Calculated properties

Q: What does GGA-PBE give for AlIn₂GaO₆ in No. 146 (remark: doubtful)?
A: The hole mass (harmonic mean over directions) is 1.942 m_e.

Task: estimate the GGA-PBEsol result for a (110)-oriented surface of c-BN (t_film = 9.0 Å) (remark: doubtful: it includes the strain energy of another functional's geometry).
Answer: surface energy 3.14 J/m2

Q: What does r²SCAN give for a (100)-oriented surface of SrCu₂Sb₂ in No. 129 (t_film = 6.9 Å)?
A: The density of states within about 0.2 eV of the Fermi level is 0.404 states/eV per atom.

Q: What does GGA-PBEsol give for LaTi₂BiO₆ in No. 25?
A: The volume is 13.7 Å³/atom.

Q: What does r²SCAN give for the (100) surface of BaCu2PAs in I4mm (8.2 Å film) (remark: doubtful: it includes the strain energy of another functional's geometry)?
A: The surface energy is 0.64 J/m2.

Task: estimate the revPBE result for a (112̄0)-oriented surface of Zn₂STe in No. 156 (t_film = 6.1 Å).
Answer: surface energy 0.18 J/m2

Q: What does rSCAN give for phosphorus on the carbon site in zinc-blende GeC (6.25% P doping) (remark: doubtful)?
A: The net spin moment of the cell is 0.104 μB and the largest spin moment on one atom is 0.002 μB.

Q: What does LDA give for AuCdSb in No. 216?
A: The density of states within about 0.2 eV of the Fermi level is 0.272 states/eV per atom and the mean Fermi velocity is 9.416 10⁵ m/s.

Task: estimate the GGA-PBEsol result for a (010)-oriented surface of VPtNi in No. 44 (t_film = 3.7 Å).
Answer: density of states within about 0.2 eV of the Fermi level 2.188 states/eV per atom

Q: What does SCAN give for the neutral oxygen interstitial in Al₃PAsSb in No. 8 (36-atom supercell, elemental reference states) (remark: doubtful: it includes the strain energy of another functional's geometry)?
A: The formation energy is -2.56 eV.

Task: estimate the MACE-MPA-0 (machine-learned potential) result for CoNiB2 in Pmn21.
Answer: shear modulus (Hill average) 109.3 GPa and Young's modulus (Hill average) 288.1 GPa

Task: estimate the GGA-PBEsol result for a (100)-oriented surface of güggenite (MgCu₂O₃) (t_film = 6.0 Å).
Answer: mean distance to the nearest neighbour 1.879 Å, distance between the film's outermost nuclei 4.170 Å and shortest distance between two atoms 1.815 Å

Q: What does r²SCAN give for a (001)-oriented surface of C49 TiSi₂ (t_film = 3.6 Å)?
A: The mean distance to the nearest neighbour is 2.435 Å, the distance between the film's outermost nuclei is 2.022 Å and the shortest distance between two atoms is 2.342 Å.

Q: What does GGA-PBEsol give for ZnCdIn₄O₈ in No. 216?
A: The transverse speed of sound in a polycrystal is 2.675 km/s and the elastic Debye temperature is 375.4 K.

Task: estimate the GGA-PBE result for the (100) surface of Pb6S5Se in C2/m (6.3 Å film) (remark: doubtful: it includes the strain energy of another functional's geometry).
Answer: surface energy 0.58 J/m2

Task: estimate the PET-MAD-S 1.6 (machine-learned potential) result for a neutral zirconium vacancy (next to 6 S) in ZrSSe in No. 187 (24-atom supercell, elemental reference states) (remark: doubtful: it includes the strain energy of another functional's geometry).
Answer: formation energy 6.71 eV